Computed values

r²SCAN+D3(BJ) run on I4 O1 S3 Zr2 (space group P1) finished: alloy formation enthalpy from the P-1 parent compounds ZrS2I2 and ZrO2I2 = -29.23 meV atom⁻¹